First-principles data

## BaCdNa2Sb2 (space group Pmc21)
SevenNet-l3i5 (machine-learned potential) results
volume per atom: 32.0 Å³/atom

## Co2Cu2In3Al3 (space group Pm)
revPBE results
volume per atom: 17.0 Å³/atom